First-principles data

the Ba2SnO4(001)/MoSe2(0001) interface was studied in r²SCAN+rVV10 with HSE06 band edges, where its ΔE_v (film relative to the substrate) equals -0.08 eV and its ΔE_c (film relative to the substrate) equals 2.94 eV.
Ir2Si(100) deposited on BaTe(100) was studied in r²SCAN+rVV10 with HSE06 band edges (remark: this method failed a lab check: a barrier's change between two metals on one substrate), where its φ_Bn equals 0.76 eV and its φ_Bp equals 1.28 eV.
a vertical GaGeTe/phosphorene heterostructure of monolayers was studied in r²SCAN+rVV10 with HSE06 band edges, where its ΔE_c (top layer relative to the bottom layer) equals 0.026 eV.
Within DFT-r2SCAN, largely disordered NiTi on a-HfSiO4 (remark: a learned potential made the glass) is found to have a vacuum work function of the electrode cleaved from the insulator of 3.447 eV and an unrelaxed work of separation of 2.820 J/m^2.
Within DFT-r2SCAN, 3C-SiC(001) contacted by HfB2 is found to have an interface energy of 2.91 J/m^2.
Within r²SCAN+rVV10 with HSE06 band edges, the Sr-ended SrHfO3(010)/TiAl(101) interface is found to have a φ_Bn of 1.17 eV.
NbGa3 on O-terminated diamond(001) was studied in r²SCAN with HSE06 band edges (remark: this method failed its lab check), where its φ_Bn equals 3.19 eV and its φ_Bp equals 2.11 eV.
Fm-3m RbCl(100) on F-43m YPtSb(100) was studied in r²SCAN+rVV10, where its ideal work of separation (W_sep) equals 0.60 J/m^2, its shortest distance across the interface equals 3.08 Å and its interface dipole Δ equals -2.35 eV.